Computed values

Formula	System	Method	Remark	Result
brookite (TiO2)_8 containing 2 substitutional Zr at Ti positions	one quasi-random cell, stress-free	LDA	the same calculation in r2SCAN+rVV10 missed its lab check; these methods wrongly put other TiO2 phases below rutile; the brookite cell's phonons weren't tested	relative energy (rutile = 0) -43.3 meV per formula unit
the gas-phase protolysis WF6 + CH3OH → W(CH3O)F5 + HF	-	transition-state theory with Eckart tunneling on CCSD(T)//ωB97X-D3(BJ)	the same calculation in ωB97M-V missed its lab check on rates; its basis overbinds saddles with such heavy atoms, so the barrier is probably too low	log₁₀[k∞(100 °C)/(cm³ molec⁻¹ s⁻¹)] -21.0; log₁₀[k∞(200 °C)/(cm³ molec⁻¹ s⁻¹)] -19.5; log₁₀[k∞(300 °C)/(cm³ molec⁻¹ s⁻¹)] -18.5; log₁₀[k∞(400 °C)/(cm³ molec⁻¹ s⁻¹)] -17.7
gas-phase dissociation AcOnBu → CH3CH2CH2CHOC(O)CH3 + H	parent molecule: butyl acetate	ωB97M-V//ωB97X-D3(BJ)	not checked against measurements	bond dissociation energy at 0 K 4.13 eV
clean alpha-phase Al2O3(0001) substrate after C2H4 adsorption	coverage 0.73 per nm², intact	rev-vdW-DF2//r2SCAN+rVV10	-	adsorbate binding energy Eb (more negative = stronger binding) -0.79 eV
amorphous SiO2 with 4.1 OH per nm²	reaction O-[C3H9Si]* + HfCp2Cl2 → O-Hf(C5H5)2Cl* + [C3H9Si]Cl (HfCp2Cl2 = dichlorobis(cyclopentadienyl)hafnium) at a full inhibitor layer of (dimethylamino)trimethylsilane (bound by SiMe3(NMe2) + H* → SiC3H9* + C2H7N; 2.8 per nm²), less one molecule per cell,, 1.45 nm² cell	optB88-vdW//r2SCAN+rVV10	not checked against measurements; one patch of a glass that a learned potential made; the slab has a lower form	reaction energy with the products still adsorbed, referenced to the separated reactants 0.69 eV; overall reaction energy, separated reactants to separated products -0.24 eV
atomistic model 4 of SiO2 on the basal planes of 4H-SiC	C atom (bonded to 1 C at 1.64 Å and 3 Si at 1.92 to 1.94 Å; 2.1 Å from the defect's centre; 1.3 Å into the 4H-SiC from the interface at the Si face (0001) of 4H-SiC) at a C dangling bond (backed by three C, a C on a Si site of the top layer) with added Cl (charge 0; at the interface at the Si face (0001) of 4H-SiC) in a stack	r2SCAN ΔSCF on HSE06 geometries	atoms' shifts narrowly missed their lab check; one small model of the interface	C 1s core-level shift relative to the same atom in the defect-free structure 0.16 eV
gaseous AlH(NHtBu)	name: (tert-butylamido)hydridoaluminium	ωB97X-D3(BJ)	-	center-to-ligand Al-H separation 1.607 Å; distance between Al and N 1.779 Å; angle H-Al-N 113 degrees
gas-phase dissociation GeCl2(py) → GeCl(py) + Cl	py: pyridine	r2SCAN-D4//ωB97X-D3(BJ)	not checked against measurements	bond dissociation energy at 0 K 3.91 eV
amorphous SiO2 on amorphous InGaZnO4	added Cl atom (bonded to 1 Si at 2.14 Å and 1 Ga at 2.57 Å with an angle of 112°; 0.6 Å into the amorphous InGaZnO4 from the interface) at an O vacancy with added Cl (charge +1; 0.6 Å into the amorphous InGaZnO4 from the interface) in a stack	HSE06	one small model of the interface; includes a wider rearrangement of the stack	q_IAO(Cl) in the ground state -0.17 e
freestanding (001)-oriented rutile TiO2 (P42/mnm) film 10 cation layers thick	in-plane lattice relaxed, with areas as cut, bare	one-shot HSE06 on r2SCAN+rVV10 orbitals and geometries	not checked against measurements; one-shot gaps come out too wide in this compound; the k-mesh can miss a band edge	χ (bulk CBM, two-surface average) 2.85 eV
dissociation of cyclo[CH2CH2CH2CHCH2CH2CHCH]* into COD* and H* on the Rh(211) surface	cod: 1,5-cyclooctadiene	rev-vdW-DF2	not checked against measurements	reaction energy for separately adsorbed reactants and products -0.47 eV
vapor-phase H2O addition to MoO2Br2 producing MoO(OH)2Br2	-	PBE0-D3(BJ)//ωB97X-D3(BJ)	not checked against measurements	ΔH of reaction at 298 K 0.1 kJ mol⁻¹